Simulation summary

ZnGe2HfO5 (P3m1) by rVV10 (remark: doubtful: the gap is so narrow that the bands may be inverted) → directionally averaged hole effective mass (harmonic mean) 0.710 m₀
Ruddlesden-Popper Sr2SnO4 (I4/mmm), +1.6% biaxial strain in the (110) plane, other dimensions held by r2SCAN (remark: doubtful) → directionally averaged hole effective mass (harmonic mean) 1.437 m₀, strain energy Es 6.420 meV per atom
AlIn3N4 (P-43m) by PBEsol (remark: doubtful) → directionally averaged hole effective mass (harmonic mean) 0.895 m₀
NaLi₂F₃ (I4/mmm, tetragonal) by PBEsol (remark: doubtful) → directionally averaged hole effective mass (harmonic mean) 2.271 m₀